Calculated properties

SevenNet-l3i5 (machine-learned potential) run on Ca2SrCuO4 (Cmmm) finished: formation energy from the elements = -2.0 eV/atom
MS-PBEl run on orthorhombic Cr2ZrTi2CO4 (Imm2) (remark: doubtful) finished: density of states within about 0.2 eV of the Fermi energy = 0.439 states/eV per atom, spin polarisation near the Fermi level = 2.08 %, highest spin moment of any atom = 2.950 Bohr magnetons
DFT-LDA run on monoclinic CoRu5Sn6 (C2/m), +2.4% biaxial strain in the (001) plane finished: total magnetic moment per atom = 0.1 μB/atom
PBEsol+DMFT run on hexagonal NiCo5Ge3 (P63/mcm), at 6 GPa finished: max. long-lived d moment (PM state) = 0.343 Bohr magnetons, largest instantaneous d-shell magnetic moment = 1.444 Bohr magnetons, quasiparticle mass renormalisation = 1.571
DFT (PBEsol) run on monoclinic Pb2SnBeTe4 (C2/m) finished: formation energy from the elements = -0.2 eV/atom
PET-OMat-S+D3(BJ) (machine-learned potential) run on Al3Se2S (P3m1) finished: lowest zone-center optical phonon frequency (negative if imaginary) = 18.09 cm⁻¹
vdW-DF3-opt1 run on orthorhombic TaAsTe (Immm) finished: density of states within about 0.2 eV of the Fermi energy = 0.526 states/eV per atom
HSEsol run on rhombohedral NaBi2TaO6 (R3), R3 order with 29% unlike pairs finished: calculated band gap = 3.5 eV